First-principles data

C$_{8}$H$_{4}$N$_{2}$O$_{2}$ (P2$_{1}$/c, monoclinic) was studied in r2SCAN+rVV10, where its isochoric specific heat at 298 K equals 0.931 J/(g K).
AgRu$_{2}$(P$_{2}$O$_{7}$)$_{2}$ (P-1, triclinic) was studied in DFT (r2SCAN), where its volume equals 12.3 Å³ per atom.
Within DFT (r2SCAN), RhO(OH) (Pmn21) (at 600 K) is found to have a lattice thermal conductivity of 40 W/(m K), an isotopically pure lattice thermal conductivity of 40 W/(m K), a lattice thermal conductivity in 100 nm grains of 25 W/(m K), a lattice thermal diffusivity of 10 mm²/s, an isochoric heat capacity of 3.87 MJ/(m³ K) and a heat capacity weighted anharmonic linewidth percent of frequency of 1.2.
Within r2SCAN + SOC, holes in the valence band of BaZrO$_{3}$ (barium zirconium oxide) (I4/mcm, tetragonal) is found to have a highest power factor over relaxation time (300 K) of 35 ×10¹⁰ W/(m K² s), a highest power factor over relaxation time (600 K) of 66 ×10¹⁰ W/(m K² s) and a highest power factor over relaxation time (900 K) of 84 ×10¹⁰ W/(m K² s).
Within DFT (r2SCAN), Cu4In3AlSe8 (P1) is found to have a highest phonon frequency of 353 cm-1, a highest longitudinal phonon frequency at gamma of 352 cm-1, a mean phonon frequency of 148 cm-1, a Debye temperature of the mean phonon frequency of 284 K, a widest phonon gap of 109 cm-1 and a zero point energy of 27.5 meV/atom.
BaIrCuAl$_{5}$ (Imm2, orthorhombic) was studied in DFT (r2SCAN), where its electron phonon coupling lambda equals 0.31, its three lowest branches share of lambda equals 20 %, its superconducting temperature equals 0.00 K, its superconducting temperature anisotropic equals 0.00 K, its Sommerfeld coefficient with phonon enhancement equals 6.2 mJ/(K² mol of formula units) and its states of both spins at Fermi level equals 0.25 per eV per atom.
V$_{2}$Si$_{2}$O$_{7}$ (Fd-3m, cubic) was studied in r2SCAN+U (remark: without LO-TO splitting), where its highest zone-center phonon frequency equals 926 cm⁻¹.
Holes in the valence band of ordered BaTe$_{0.2}$Se$_{0.8}$ (Immm, orthorhombic) was studied in HSE06 + SOC, where its Seebeck coefficient at 900 K (doping 1e+18 per cm³) equals 685 μV/K, its Seebeck coefficient at 900 K (doping 1e+19 per cm³) equals 487 μV/K, its Seebeck coefficient at 900 K (doping 1e+20 per cm³) equals 294 μV/K and its Seebeck coefficient at 900 K (doping 1e+21 per cm³) equals 122 μV/K.
CrTaNbO$_{6}$ (P4$_{2}$nm, tetragonal) was studied in PBEsol+U, where its strongest infrared line equals 472 cm-1, its strongest infrared line's intensity equals 2544 km/mol, its total infrared intensity equals 12923 km/mol and its highest polar longitudinal frequency equals 775 cm-1.
Within r2SCAN and r2SCAN+rVV10, Ba$_{2}$CaAl$_{2}$As$_{4}$ (C2/m, monoclinic) is found to have a static dielectric constant of 16.7.
EuCl3 (P21/m) was studied in r2SCAN+rVV10, where its mean phonon frequency (Eu) equals 93 cm-1 and its mean phonon frequency (Cl) equals 170 cm-1.
Within r2SCAN+rVV10, 4H-stannic selenide (at 600 kelvin) is found to have a frequency below which heat is carried (50%) of 49 cm-1 and a frequency below which heat is carried (90%) of 111 cm-1.
Within DFT (r2SCAN), TaPtGa (F-43m, cubic) is found to have a mean phonon frequency (Ta) of 151 cm-1, a mean phonon frequency (Pt) of 144 cm-1 and a mean phonon frequency (Ga) of 182 cm-1.
Ca5VN5 (Pbcm) was studied in DFT (r2SCAN), where its vibrational free energy (50 K) equals 62 meV/atom, its vibrational free energy (100 K) equals 60 meV/atom, its vibrational free energy (200 K) equals 52 meV/atom, its vibrational free energy (298 K) equals 35 meV/atom, its vibrational free energy (600 K) equals -53 meV/atom and its vibrational free energy (1000 K) equals -227 meV/atom.
ReOF$_{4}$ (rhenium oxide tetrafluoride) (C2/c, monoclinic) was studied in r2SCAN+rVV10 (remark: without LO-TO splitting), where its highest zone-center phonon frequency equals 1128 cm⁻¹.
Within r2SCAN+U and HSE06, Mg(VO)$_{2}$(PO$_{4}$)$_{2}$ (C2/m, monoclinic) is found to have an electronic permittivity of 3.07, an ionic permittivity of 4.16, a refractive index of 1.75, a birefringence of 0.090, a reflectance below the gap of 0.075 and an electronic polarisability of 17.1 Å³ per formula unit.